- La₂ZrScGe₂ (No. 71), at 2 GPa: vdW-DF2 density of states within about 0.2 eV of the Fermi level 1.363 states/eV per atom